Calculated properties

- La₃CO₂ (P3̄m1): r2SCAN meta-GGA wavelength (dip in reflectance) 480 nm, reflectance (dip in reflectance) 16 %
- Y₁₅C₁₉ (P4/mnc): r2SCAN meta-GGA electrons per atom (filled shells, Y 4d) 1.8, band centre from the Fermi level (filled shells, Y 4d) -2.97 eV, electrons per atom (filled shells, C 2p) 3.2, band centre from the Fermi level (filled shells, C 2p) -3.69 eV
- In₃CoY₄ (P4/mmm): r2SCAN meta-GGA log moment slope with log volume 0.52, hydrostatic bulk modulus 64.7 GPa
- Rb2KNpF6 (P21/c): r²SCAN+U volume 21.0 Å³ per atom